{"formula": "Mg₃Ga", "sg": "Pm3̄m", "xc": "PBEsol", "remark": "without LO-TO splitting", "maximum zone-center phonon frequency (no LO-TO splitting) [cm-1]": 275}